First-principles data

- RhNiY [P-6m2], at the lattice parameters of YNiCu: PBEsol resistivity times mean free path, ρλ (in the basal plane) 134.7 10⁻¹⁶ Ω m², resistivity times mean free path, ρλ (along c) 37.76 10⁻¹⁶ Ω m²
- ordered Ge0.5Si0.5S2 [I-4]: PBEsol theoretical band gap 2.25 eV
- Ga4SiGe3Te4 [Cm]: vdW-DF energy of formation -0.27 eV per atom
- Mo3Ta5 [Pmm2]: PET-OMat-S (machine-learned potential) (remark: without LO-TO splitting) top optical phonon 231 cm⁻¹
- NiCo2VTa2 [C2/m]: PET-OMat-S (machine-learned potential) volume 13.3 Å³ per atom
- Al2Co3Zn [P4/mmm]: PBEsol bulk modulus 192 GPa
- PtFrH2 [Cmcm]: PBEsol (remark: without LO-TO splitting) top optical phonon 1613 cm⁻¹
- PbAuAsO4 [P-1]: EV93 mean electron mass 0.70 electron masses
- AlLiRbCsH6 [P3m1]: r2SCAN lattice constant a 6.039 Å, lattice constant c 4.907 Å, density 2.768 g/cm³, mean distance to the nearest neighbour 2.038 Å
- InAg2Au3 [P-6m2]: BEEF-vdW energy of formation 0.02 eV per atom
- LaGeAl3 [I4mm]: PET-MAD-S 1.6 (machine-learned potential) elastic constant C44 22.48 GPa, Poisson's ratio (Hill average) 0.359, longitudinal speed of sound in a polycrystal 4.887 km/s, transverse speed of sound in a polycrystal 2.289 km/s, elastic Debye temperature 280.2 K
- thortveitite-type Sc2Ge2O7: HSE06 theoretical band gap 6.36 eV
- AgCu8 [I4/mmm]: r2SCAN (remark: without LO-TO splitting) top optical phonon 252 cm⁻¹
- Y2AsSe [Pmmn]: OFR2 density of states within about 0.2 eV of the Fermi level 0.288 states/eV per atom
- AlCuPdRh [F-43m], (111) in-plane biaxial strain of +3%: HSE06 density of states within about 0.2 eV of the Fermi level 0.160 states/eV per atom, mean Fermi velocity 10.06 10⁵ m/s, energy relative to the unstrained cell 23.63 meV/atom, mean in-plane stress, positive in tension 9.262 GPa
- Fe2CaBa3O9 [P-3m1]: PBEsol+SOC largest spin moment on one atom 2.195 μB, largest orbital moment on one atom, in size 0.002 μB